Computed values

compound & case & functional & remark & integrated spin magnetization in the atom's Voronoi volume [electrons] & site-projected net spin of s character (PAW sphere) [electrons] & Np↑ − Np↓ in the atom's PAW sphere [electrons] & d-projected spin magnetization within the atom's PAW sphere [electrons] \\
\hline
4H-SiC & S–vacancy defect pair (S_C–v_Si), 4H polytype, charge +1, spin 3/2, on the hexagonal site of Si and the quasi-cubic site of C, about Cs symmetry, nucleus: Si with 4 C at 1.84 to 1.89 Å, 1.84 Å from the atom with the most spin & HSE & a state with opposed spins is lower; the ground state is unsure & 0.010 & -0.004 & -0.008 & 0.012 \\